Calculated properties

crystal & space group & system & functional & remark & result \\
\hline
MgHg3ZnTe5 & R3m & +2.4% uniaxial strain along [11-20], other dimensions held & MACE-MPA-0 (machine-learned potential) & - & lowest optical phonon at the zone centre (negative if imaginary) 19.57 cm⁻¹ \\
2H-niobium disulfide & #194 & +1.2% biaxial strain in the (0001) plane & r²SCAN+D3(BJ) & - & lowest optical phonon at the zone centre (negative if imaginary) 34.27 cm⁻¹ \\
cubic TiNH & #216 & - & HSE06 & - & lowest optical phonon at the zone centre (negative if imaginary) 86.55 cm⁻¹ \\
orthorhombic Rb$_{2}$TlI$_{3}$ & #71 & -1.5% biaxial strain in the (001) plane & HSE06 & - & lowest optical phonon at the zone centre (negative if imaginary) 27.42 cm⁻¹ \\
B2 TiCo & #221 & +6.75% shear strain between [001] and [110] & PBEsol & - & lowest optical phonon at the zone centre (negative if imaginary) 222.2 cm⁻¹ \\
rhombohedral ordered Mg$_{0.2}$Cd$_{0.2}$Hg$_{0.6}$S & #160 & -4.5% biaxial strain in the (10-10) plane & PBEsol & - & lowest optical phonon at the zone centre (negative if imaginary) 14.83 cm⁻¹ \\
Pb4SnSe2Te3 & R3m & -4.5% biaxial strain in the (0001) plane, other dimensions held & r2SCAN & - & lowest optical phonon at the zone centre (negative if imaginary) 37.05 cm⁻¹ \\
trigonal MgBeZnTe$_{3}$ & #156 & - & PET-MAD-S 1.6 (machine-learned potential) & - & lowest optical phonon at the zone centre (negative if imaginary) 37.14 cm⁻¹; mean lattice thermal conductivity at 300 K 13.38 W/(m K); lattice thermal conductivity across the c axis at 300 K 15.21 W/(m K); lattice thermal conductivity along the c axis at 300 K 9.722 W/(m K); mean lattice thermal conductivity at 300 K with a single isotope of each element 14.23 W/(m K) \\
rhombohedral Cs$_{3}$SbS$_{3}$ & #160 & - & PET-MAD-S 1.6+D3(BJ) (machine-learned potential) & - & lowest optical phonon at the zone centre (negative if imaginary) 43.10 cm⁻¹ \\
tetragonal Hf$_{3}$Mn$_{2}$Pd & #123 & - & PBEsol & - & lowest optical phonon at the zone centre (negative if imaginary) 56.86 cm⁻¹ \\
trigonal ordered W$_{0.75}$Mo$_{0.25}$S$_{0.75}$Se$_{1.25}$ & #156 & at 4.5 GPa & PET-MAD-S 1.6+D3(BJ) (machine-learned potential) & - & lowest optical phonon at the zone centre (negative if imaginary) 14.09 cm⁻¹ \\
K2NiF4-type Ba$_{2}$ZrO$_{4}$ & - & -4.5% biaxial strain in the (001) plane, other dimensions held & SevenNet-l3i5+D3(BJ) (machine-learned potential) & - & lowest optical phonon at the zone centre (negative if imaginary) 100.0 cm⁻¹ \\
monoclinic Mg$_{3}$Pd$_{6}$Ag$_{2}$Au & #12 & +1.6% biaxial strain in the (001) plane, other dimensions held & EAM (force field) & doubtful: it relaxed to a cell whose proportions differ from the given one's by over 8% & lowest optical phonon at the zone centre (negative if imaginary) 49.96 cm⁻¹ \\
monoclinic Sn$_{7}$C & #6 & - & PBEsol & - & lowest optical phonon at the zone centre (negative if imaginary) 18.02 cm⁻¹ \\
rhombohedral CsRb$_{2}$InI$_{6}$ & #146 & - & PET-MAD-S 1.6+D3(BJ) (machine-learned potential) & - & lowest optical phonon at the zone centre (negative if imaginary) 28.29 cm⁻¹ \\
tetragonal MnGaSi & #139 & +2% biaxial strain in the (001) plane, other dimensions held & SevenNet-0 (machine-learned potential) & - & lowest optical phonon at the zone centre (negative if imaginary) 58.06 cm⁻¹ \\